Task: estimate the DFT (PBE) result for ordered PdGe0.25Si0.75 in No. 6.
Answer: electronic DOS in a window of about ±0.2 eV centered on the Fermi energy 0.292 states/eV per atom

Task: estimate the rev-vdW-DF2+U result for Ba2FeTaO6 in P4/mmm (-2% biaxial strain in the (001) plane) (remark: not the ground state).
Answer: electronic DOS in a window of about ±0.2 eV centered on the Fermi energy 0.045 states/eV per atom, spin polarisation of the electronic states near the Fermi level -32.84 % and largest single-site spin moment (m_max) 4.273 Bohr magnetons